DFT results

Crystal & Space group & System & Theory & Remark & Result \\
\hline
wurtzite GaN & P63mc & F on N's site next to Mn on Ga's site, charge -1, spin 5/2, about C1 symmetry, nucleus: Mn with 3 N at 2.04 to 2.09 Å and 1 F at 2.09 Å, part of the defect and with the most spin & HSE06 & - & integrated spin magnetization in the atom's Voronoi volume 4.565 electrons; spin-up minus spin-down s occupation in the atom's PAW sphere 0.033 electrons; net p-electron spin within the atom's projector augmented-wave sphere 0.061 electrons; atomic d spin population ρ_d (PAW sphere) 4.314 electrons \\
SrZrO3 (perovskite, 8 f.u. cell, 6 Hf in place of Zr) & - & single SQS, zero stress, space group P21/m, pseudocubic axes a ≤ b ≤ c & r2SCAN+rVV10 & this method missed its lab check & ω_soft (E ∥ a) 138 cm-1; b-axis soft-mode frequency 137 cm-1; soft-mode frequency ω_s in the c direction 137 cm-1; soft-mode fraction of the ionic dielectric constant along a 0.18; relative contribution of the soft mode to the lattice dielectric constant along b 0.11; relative weight of the soft mode in the phonon part of the permittivity (E ∥ c) 0.12 \\
o-HfO2 & Pca2_1, no. 29 & defect pair of the H interstitial and a Si-for-Hf substitution, charge 0, spin 1/2, about C1 symmetry, nucleus: Hf with 7 O at 2.09 to 2.28 Å, 3.29 Å from the atom with the most spin & PBEsol on HSE06 geometries & this charge is never the stable one; the electron may be partly the host's own; the isotropic part lacks core polarization & ¹⁷⁷Hf Fermi contact hyperfine interaction 9.28 MHz; axial part (A∥ − A_iso)/2 of the ¹⁷⁷Hf hyperfine tensor 0.74 MHz \\
diamond (space group Fd-3m) doped with 0.781 at.% substitutional germanium on carbon sites (1.4×10²¹ atoms/cm³) & - & periodic neutral impurities, r2SCAN lattice of the undoped host, spin-orbit coupling neglected & LAK on r2SCAN geometries & not checked against measurements & no. of free carriers per dopant (host conduction or valence band) 0.00 \\